{"compound": "hexagonal BN", "method": "optB86b-vdW", "ρ [g/cm³]": 2.31, "experimental value": "density 2.26 g/cm³ (hexagonal, polycrystal, pyrolytic BN, zero porosity)"}